First-principles data

r2SCAN+D3(BJ) run on TiW2S8 [P-3m1, trigonal] finished: formation energy = -0.57 eV per atom
r²SCAN run on Cs2CoH4 [I4/mmm, tetragonal] finished: largest single-site spin moment (m_max) = 0.973 μB
DFT-LDA run on CsNa2P [Fm-3m] finished: calculated direct band gap = 1.066 eV
HSE run on La6AgAuO12 [C2/m, monoclinic] finished: shortest Ag nearest-neighbour distance = 1.991 Å, longest Ag bond length in the first coordination shell = 1.991 Å